Cu2MgSnS4 (P-42m), temperature: 300, mass of: Cu, mass: 107.9
functional: Boltzmann equation in r²SCAN, with Cu's mass set to 107.9
share of the lattice thermal conductivity that is tunnelling between modes at 300 K by the Boltzmann equation in r2SCAN, with one element's mass changed: 2.95 %
share of the heat-carrying phonons' scattering that is by four-phonon collisions at 300 K by the Boltzmann equation in r2SCAN, with one element's mass changed: 17.3 %
free path beyond which half of the heat is carried at 300 K by the Boltzmann equation in r2SCAN, with one element's mass changed: 86.1 nm
lattice thermal conductivity along a at 300 K by the Boltzmann equation in r2SCAN, with one element's mass changed: 4.50 W/(m K)
lattice thermal conductivity along b at 300 K by the Boltzmann equation in r2SCAN, with one element's mass changed: 4.50 W/(m K)
lattice thermal conductivity along c at 300 K by the Boltzmann equation in r2SCAN, with one element's mass changed: 3.74 W/(m K)